When LiO<sub>4</sub>RbW (space group P6<sub>3</sub>) is calculated with TM, the volume is 17.7 Å³ per atom.
We ran B1WC on NiAs-type magnesium selenide (space group P6<sub>3</sub>/mmc) and found that its theoretical band gap is 3.47 eV. In experiments on MgSe (zinc blende, F-43m), the band gap is 4.05 eV (300 K).